Calculated properties

r2SCAN meta-GGA gives YFe2Si2B (space group P4/mmm, #123) a V_zz at the Y nucleus of -5.46 ×10²¹ V/m², an electric field gradient asymmetry η at the yttrium nucleus of 0.00, a V_zz at the Fe nucleus of 3.39 ×10²¹ V/m², an electric field gradient asymmetry η at the iron nucleus of 0.52, a V_zz at the Si nucleus of 1.72 ×10²¹ V/m² and an electric field gradient asymmetry η at the silicon nucleus of 0.00.

r2SCAN meta-GGA predicts that Ba2MgB2S6 (space group R-3m, #166) has a V_zz at the Ba nucleus of 13.5 ×10²¹ V/m², an electric field gradient asymmetry η at the barium nucleus of 0.00, an unsigned quadrupole coupling constant (QCC) of Ba of 76.8 MHz, a max. NQR freq. (Ba) of 38.4 MHz, a V_zz at the Mg nucleus of 0.022 ×10²¹ V/m² and an electric field gradient asymmetry η at the magnesium nucleus of 0.00.

r2SCAN meta-GGA predicts that Bi2MoO6 (space group Cmce, #64) has a V_zz at the Bi nucleus of -34.7 ×10²¹ V/m², an electric field gradient asymmetry η at the bismuth nucleus of 0.15, an unsigned quadrupole coupling constant (QCC) of Bi of 354 MHz, a max. NQR freq. (Bi) of 58.9 MHz, a V_zz at the Mo nucleus of -14.6 ×10²¹ V/m² and an electric field gradient asymmetry η at the molybdenum nucleus of 0.16.

r2SCAN meta-GGA predicts that Ti2C (space group P-3m1) has a V_zz at the Ti nucleus of 1.21 ×10²¹ V/m², an electric field gradient asymmetry η at the titanium nucleus of 0.00, an unsigned quadrupole coupling constant (QCC) of Ti of 7.24 MHz, a max. NQR freq. (Ti) of 1.55 MHz, a V_zz at the C nucleus of 0.22 ×10²¹ V/m² and an electric field gradient asymmetry η at the carbon nucleus of 0.00.